First-principles data

- clean (111) facet of Cu, reaction [C6H5S]* + Ru(tmm)(CO)3 → [C6H5S]Ru(tmm)(CO)2* + CO (Ru(tmm)(CO)3 = tricarbonyl(trimethylenemethane)ruthenium) at a full inhibitor layer of benzenethiol (bound by PhSH → C6H5S* + ½ H2; 5.4 per nm²), less one molecule per cell,, cell footprint 1.48 nm², gas pressure set to 10 Pa: transition-state theory on optB88-vdW//r2SCAN+rVV10 (remark: not checked against measurements; a lower path may exist; from a constrained structure, not a true saddle; the final products' energy is unknown; with estimated vibrations) base-10 logarithm of the per-site net rate in s⁻¹ at 150 °C, assuming no competing reactions -51.9, base-10 logarithm of the per-site net rate in s⁻¹ at 250 °C, assuming no competing reactions -42.2, base-10 logarithm of the per-site net rate in s⁻¹ at 350 °C, assuming no competing reactions -35.6
- clean (0001) facet of Ru, reaction RuO4 → RuO3* + O* at a full inhibitor layer of butyltrihydroxysilane (bound by Si(nBu)(OH)3 → SiC4H11O3* + ½ H2; 5.1 per nm²), cell footprint 1.57 nm², gas pressure set to 10 Pa: transition-state theory on rev-vdW-DF2//r2SCAN+rVV10 (remark: not checked against measurements; from a constrained structure, not a true saddle; other bonds change too; the adsorbed precursor is ionized, so this holds only at about one per cell; with estimated vibrations) base-10 logarithm of the per-site net rate in s⁻¹ at 150 °C, assuming no competing reactions 4.3, base-10 logarithm of the per-site net rate in s⁻¹ at 250 °C, assuming no competing reactions 4.3, base-10 logarithm of the per-site net rate in s⁻¹ at 350 °C, assuming no competing reactions 4.2
- clean (110) facet of W, reaction Hf(NEtMe)4 → C12H31HfN4* + H* (by C-H scission; Hf(NEtMe)4 = tetrakis(ethylmethylamido)hafnium) at a full inhibitor layer of aniline (bound by aniline → C6H6N* + ½ H2; 2.7 per nm²), cell footprint 1.48 nm², gas pressure set to 10 Pa: transition-state theory on r2SCAN+rVV10 (remark: not checked against measurements; a product has no bond to the surface, and might desorb; assumes that the H is carried off; with estimated vibrations) base-10 logarithm of the per-site net rate in s⁻¹ at 150 °C, assuming no competing reactions -4.5, base-10 logarithm of the per-site net rate in s⁻¹ at 250 °C, assuming no competing reactions -5.1, base-10 logarithm of the per-site net rate in s⁻¹ at 350 °C, assuming no competing reactions -5.4
- amorphous HfO2 with 6.7 OH per nm², reaction O-H* + HfCp(OMe)3 → O-Hf(C5H5)(OMe)2* + MeOH (HfCp(OMe)3 = (cyclopentadienyl)trimethoxohafnium) at a full inhibitor layer of butanethiol (bound by BuSH + OH* → C4H9S* + H2O; 3.3 per nm²), less one molecule per cell,, 1.19 nm² cell, gas at 10 Pa: transition-state theory on ωB97M-V//r2SCAN+rVV10 (remark: not checked against measurements; one patch of a glass that a learned potential made; with estimated vibrations) base-10 logarithm of the per-site net rate in s⁻¹ at 150 °C, assuming no competing reactions 3.7, base-10 logarithm of the per-site net rate in s⁻¹ at 250 °C, assuming no competing reactions 4.0, base-10 logarithm of the per-site net rate in s⁻¹ at 350 °C, assuming no competing reactions 3.1
- non-crystalline SiO2 with 4.1 surface OH groups per square nanometer, reaction O-H* + Ru(EtCp)2 → O-Ru(EtCp)* + EtCpH (Ru(EtCp)2 = bis(ethylcyclopentadienyl)ruthenium) at a full inhibitor layer of tris(dimethylamino)(methyl)silane (bound by SiMe(NMe2)3 + H* → SiC5H15N2* + C2H7N; 1.4 per nm²), less one molecule per cell,, cell footprint 1.45 nm², gas pressure set to 10 Pa: transition-state theory on rev-vdW-DF2//r2SCAN+rVV10 (remark: not checked against measurements; one patch of a glass that a learned potential made; the slab has a lower form; with estimated vibrations) base-10 logarithm of the per-site net rate in s⁻¹ at 250 °C, assuming no competing reactions -12.0, base-10 logarithm of the per-site net rate in s⁻¹ at 350 °C, assuming no competing reactions -9.9
- clean (100) surface of TiN, reaction Ru(acac)2(CO)2 → C12H13O6Ru* + H* (by C-H scission, with the H going to the surface's N; Ru(acac)2(CO)2 = bis(acetylacetonato)dicarbonylruthenium) at a full inhibitor layer of butanethiol (bound by BuSH → C4H9S* + ½ H2; 5.6 per nm²), less one molecule per cell,, cell footprint 1.78 nm², gas pressure set to 10 Pa: transition-state theory on rev-vdW-DF2//r2SCAN+rVV10 (remark: not checked against measurements; from a constrained structure, not a true saddle; its electronic state is in doubt; the final products' energy is unknown; the reference layer relaxed to a lower form; with estimated vibrations) base-10 logarithm of the per-site net rate in s⁻¹ at 150 °C, assuming no competing reactions -57.1, base-10 logarithm of the per-site net rate in s⁻¹ at 250 °C, assuming no competing reactions -47.2, base-10 logarithm of the per-site net rate in s⁻¹ at 350 °C, assuming no competing reactions -40.4
- Si3N4 (amorphous, 4.3 F and 4.3 NH per nm² of surface), reaction N-H* + Ru(PhEt)(Et-chd) → N-Ru(PhEt)(Et-chd·H)* (Ru(PhEt)(Et-chd) = (1-ethyl-1,4-cyclohexadiene)(ethylbenzene)ruthenium), cell footprint 1.16 nm², gas pressure set to 10 Pa: transition-state theory on ωB97M-V//r2SCAN+rVV10 (remark: r2SCAN+rVV10 missed its lab check on sticking probabilities; a lower path may exist; crowded by its periodic images; its edge-sharing tetrahedra may be unusually reactive; one patch of a glass that a learned potential made; the path runs on past a lower product; the product can fall back, so it assumes a further step that takes 1 s; the saddle may be that of another motion; the slab has a lower form; with estimated vibrations) base-10 logarithm of the per-site net rate in s⁻¹ at 150 °C, assuming no competing reactions -21.1, base-10 logarithm of the per-site net rate in s⁻¹ at 250 °C, assuming no competing reactions -20.1, base-10 logarithm of the per-site net rate in s⁻¹ at 350 °C, assuming no competing reactions -19.4, base-10 logarithm of the per-site net rate in s⁻¹ at 450 °C, assuming no competing reactions -18.8
- native-oxide model for ruthenium consisting of a disordered RuO2 layer on Ru(0001) with 3.8 OH per square nanometre, reaction O-H* + Hf(NMe2)4 → O-Hf(NMe2)3* + HNMe2 (Hf(NMe2)4 = tetrakis(dimethylamido)hafnium) at a full inhibitor layer of 3-hexyne (bound by hexyne → C6H10*; 0.6 per nm²), cell footprint 1.57 nm², gas pressure set to 10 Pa: transition-state theory on rev-vdW-DF2//r2SCAN+rVV10 (remark: not checked against measurements; an unconfirmed saddle; its electronic state is in doubt; one patch of a glass that a learned potential made; the separated products may be too high; with estimated vibrations) base-10 logarithm of the per-site net rate in s⁻¹ at 150 °C, assuming no competing reactions 4.1, base-10 logarithm of the per-site net rate in s⁻¹ at 250 °C, assuming no competing reactions 4.1, base-10 logarithm of the per-site net rate in s⁻¹ at 350 °C, assuming no competing reactions 4.0
- amorphous TiO2 with 4.1 OH per nm², reaction O-[C3H9Si]* + TiCl4 → O-TiCl3* + [C3H9Si]Cl at a full inhibitor layer of (dimethylamino)trimethylsilane (bound by SiMe3(NMe2) + H* → SiC3H9* + C2H7N; 3.4 per nm²), less one molecule per cell,, 1.46 nm² cell, gas at 10 Pa: transition-state theory on optB88-vdW//r2SCAN+rVV10 (remark: not checked against measurements; one patch of a glass that a learned potential made; with estimated vibrations) base-10 logarithm of the per-site net rate in s⁻¹ at 150 °C, assuming no competing reactions -4.4, base-10 logarithm of the per-site net rate in s⁻¹ at 250 °C, assuming no competing reactions -3.7, base-10 logarithm of the per-site net rate in s⁻¹ at 350 °C, assuming no competing reactions -3.3
- clean (110) facet of Mo, reaction Ta(NtBu)(NMe2)3 → C10H26N4Ta* + H* (by C-H scission; Ta(NtBu)(NMe2)3 = (tert-butylimido)tris(dimethylamido)tantalum) at a full inhibitor layer of aniline (bound by aniline → C6H6N* + ½ H2; 2.6 per nm²), cell footprint 1.54 nm², gas pressure set to 10 Pa: transition-state theory on optB88-vdW//r2SCAN+rVV10 (remark: not checked against measurements; an unconfirmed saddle; other bonds change too; with estimated vibrations) base-10 logarithm of the per-site net rate in s⁻¹ at 150 °C, assuming no competing reactions -13.9, base-10 logarithm of the per-site net rate in s⁻¹ at 250 °C, assuming no competing reactions -12.4, base-10 logarithm of the per-site net rate in s⁻¹ at 350 °C, assuming no competing reactions -11.4
- amorphous WO3 with 4.1 OH per nm² (a model of tungsten's native oxide), reaction C6H11O* + H2 → C6H12O + H* at a full inhibitor layer of 3-hexyne (bound by hexyne + H* → C6H11*; 2.7 per nm²), 1.46 nm² cell, gas at 10 Pa: transition-state theory on optB88-vdW//r2SCAN+rVV10 (remark: r2SCAN+rVV10 missed its lab check on layers' densities and losses; one patch of a glass that a learned potential made; the loss may only thin the layer) base-10 logarithm of the per-site net rate in s⁻¹ at 150 °C, assuming no competing reactions -25.2, base-10 logarithm of the per-site net rate in s⁻¹ at 250 °C, assuming no competing reactions -19.8, base-10 logarithm of the per-site net rate in s⁻¹ at 350 °C, assuming no competing reactions -16.2, base-10 logarithm of the per-site net rate in s⁻¹ at 450 °C, assuming no competing reactions -13.6